Computed values

Crystal; Symmetry; System; Theory; VBM depth below vacuum [eV]
Al2Cs2P2S; C2/m; (010) slab, 9.9 Å slab; r2SCAN meta-GGA; 3.8